A vacancy on the Ga sublattice neighboring N incorporated on the P sublattice in GaP (charge -2, spin 1/2, about C1 symmetry, nucleus: P with 4 Ga at 2.36 to 2.41 Å, 7.45 Å from the atom with the most spin) was studied in r2SCAN on HSE06 geometries (remark: the isotropic part lacks core polarization), where its isotropic ³¹P hyperfine coupling constant equals 39.7 MHz and its dipolar ³¹P hyperfine coupling T (A∥ = A_iso + 2T) equals 13.3 MHz.